Calculated properties

r2SCAN+rVV10 run on cubic B3Ca4N6Na (Im-3m, No. 229), face: (2 1 1) finished: surface energy of the most stable (211) termination = 1.04 J/m2